DFT results

Within BLYP, the (0 0 1) surface of MnIr4 [I4/m, tetragonal] (5.7 Å slab) (remark: not the ground state) is found to have a work function φ of 4.60 eV.

Within GGA-PBEsol, the (1 0 1) surface of Ti5CrRh4 [P4/mmm, tetragonal] (11.7 Å slab) is found to have a work function φ of 3.88 eV.

The (0 1 0) surface of TiV4Cr [C2/m, monoclinic] (10.4 Å slab) was studied in GGA-PBEsol, where its work function φ equals 4.70 eV.

The (0 1 0) surface of Pt3Cu2In [Cmmm, orthorhombic] (12.1 Å slab) was studied in HSE, where its work function φ equals 4.73 eV.